r²SCAN+U predicts that CuVO$_{4}$ [C2/c, monoclinic] has a formation energy per atom of -1.56 eV per atom.
DFT-r2SCAN predicts that Er$_{5}$Pd$_{2}$Au [Pnma, orthorhombic] has a formation energy per atom of -0.70 eV per atom.
DFT-r2SCAN gives Cs$_{3}$Sc$_{2}$AlF$_{12}$ [P$\bar{1}$, triclinic] a formation energy per atom of -3.83 eV per atom.
DFT-r2SCAN predicts that Be$_{11}$PdSe$_{12}$ [P321, trigonal] has a formation energy per atom of -0.48 eV per atom.
DFT-r2SCAN gives Nb$_{2}$Ga$_{5}$Ge [P$\bar{4}$m2, tetragonal] a formation energy per atom of -0.24 eV per atom.
DFT-r2SCAN gives LiLu15Ti7MoO40 [P1] a formation energy per atom of -3.49 eV per atom.
DFT-r2SCAN predicts that TiV$_{12}$N$_{3}$ [P$\bar{1}$, triclinic] has a formation energy per atom of -0.57 eV per atom.
DFT-r2SCAN gives Hf$_{2}$Zn$_{2}$GeSi [I4mm, tetragonal] a formation energy per atom of -0.48 eV per atom.